Computed values

Within HISS+SOC, CdZn2TeSe2 in Cm is found to have a calculated Eg of 2.06 eV. V8Pt in I4/mmm was studied in MACE-MPA-0 (machine-learned potential) (remark: without LO-TO splitting), where its ω_max(Γ) equals 281 cm^-1. Within HSE, Hg₃CdSeTe₃ in Amm2 is found to have an E_f of -0.36 eV per atom. Rb4Li2BiSb in Amm2 (+1.5% uniaxial strain along [001]) was studied in GW (G₀W₀@r²SCAN), where its calculated smallest direct gap equals 1.542 eV. YBaSe₂F in P4/mmm (under biaxial strain of -3% in the (001) plane) was studied in rev-vdW-DF2, where its V/N equals 25.9 Å3/atom. Within r²SCAN, In2Ga4PAs5 in Pmm2 is found to have a V/N of 24.1 Å3/atom. Within DFT-LDA, SnSiO₄ in Cmmm (under biaxial strain of -4.5% in the (001) plane) is found to have an energy difference ΔE with respect to the unstrained lattice of 59.22 meV atom⁻¹ and a direction-averaged in-plane stress σip (positive for tension) of -22.62 GPa. HfCdAg₂S₂Te₂ in Fmm2 was studied in PET-OMat-S (machine-learned potential), where its bulk modulus B equals 43 GPa.